DFT results

Within MACE-MPA-0 (machine-learned potential), Rh₄CoSi₂ [R-3m] is found to have a formation energy per atom of -0.6 eV/atom.

Within r2SCAN+rVV10, ZrTi₂SnSe₈ [P2] (remark: doubtful: it includes the strain energy of another functional's geometry) is found to have a formation energy per atom of -1.1 eV/atom.

Within DFT-r2SCAN, ScAuGa [Imm2] is found to have a formation energy per atom of -0.8 eV/atom.

Within PET-OMat-S (machine-learned potential), Y₃SiC [Pm-3m] is found to have a formation energy per atom of -0.5 eV/atom.

alpha-AgSbS2 [C2/c] (started as C2) was studied in DFT (LDA), where its formation energy per atom equals -0.3 eV/atom. When AgSbS2 (phase not stated) is measured, the formation enthalpy is -103 kJ/mol (298 K, EMF).

Within DFT-r2SCAN, Ti4Si2SnPb [P2/m] is found to have a formation energy per atom of -0.3 eV/atom.

Within DFT-HSE06, Ca₂LaPt₂PdGe₃ [Amm2] is found to have a formation energy per atom of -0.9 eV/atom.

Hf3MoC2N2 [R-3m] was studied in DFT-PBEsol, where its formation energy per atom equals -1.3 eV/atom.

RuMo₃ [P2₁/m] was studied in DFT-PBEsol, where its formation energy per atom equals 0.2 eV/atom.

Ga2Al4P3Sb3 [P-4m2] was studied in PET-MAD-S 1.6+D3(BJ) (machine-learned potential), where its formation energy per atom equals -0.4 eV/atom.

C₇H₅P [Pc] was studied in DFT-r2SCAN (remark: doubtful: it includes the strain energy of another functional's geometry), where its formation energy per atom equals 0.2 eV/atom.

Within MS-PBEl, Cu2FeAlO4 [P-3m1] (remark: doubtful: it includes the strain energy of another functional's geometry) is found to have a formation energy per atom of -1.4 eV/atom.

Within DFT-PBEsol, SrCaPd2Sn4Si2 [C2] is found to have a formation energy per atom of -0.4 eV/atom.

TaZrC₂ [C2/m] was studied in PET-MAD-S 1.6 (machine-learned potential), where its formation energy per atom equals -0.9 eV/atom.

Co₇LiCu₄ [Pmm2] was studied in DFT-r2SCAN (remark: doubtful: it includes the strain energy of another functional's geometry), where its formation energy per atom equals 0.1 eV/atom.

Within DFT-PBEsol, Cu₂GaScS₄ [I-4] is found to have a formation energy per atom of -0.9 eV/atom.

Within WC, Zn₃Al₃Si₂TaO₁₄ [P321] (remark: doubtful: it includes the strain energy of another functional's geometry) is found to have a formation energy per atom of -2.4 eV/atom.

Within PET-OMat-S (machine-learned potential), Pd3Sn7 [Im-3m] is found to have a formation energy per atom of -0.3 eV/atom.

UGe₂ [Cmmm] was studied in DFT-HSE06 (remark: doubtful: it includes the strain energy of another functional's geometry), where its formation energy per atom equals -0.5 eV/atom. Experimentally, it has a formation enthalpy of -20.9 kcal/mol (298 K).

Within DFT (LDA), MgSc2ZrO [P4/mmm] (remark: doubtful: it includes the strain energy of another functional's geometry) is found to have a formation energy per atom of -1.4 eV/atom.

W₅S₈ [C2/m] was studied in DFT-r2SCAN, where its formation energy per atom equals -0.6 eV/atom.

Within DFT-PBEsol, SrRuNi3O8 [R-3m] (remark: doubtful) is found to have a formation energy per atom of -1.2 eV/atom.

Within PET-MAD-S 1.6 (machine-learned potential), CaAl₂ [R-3m] (remark: doubtful: it relaxed to a cell whose proportions differ from the given one's by over 8%) is found to have a formation energy per atom of 0.1 eV/atom. In the lab, CaAl2 (Fd-3m) shows a formation enthalpy of -100 kJ/mol.

ZrTaNi₂Ge₄ [P4mm] was studied in BEEF-vdW, where its formation energy per atom equals -0.4 eV/atom.